| compound | system | method | workfunction [eV] |
|---|---|---|---|
| BiPdCa | (110)-oriented film, about 7 Å thick, with lanthanum in place of the outermost calcium | WC | 3.59 |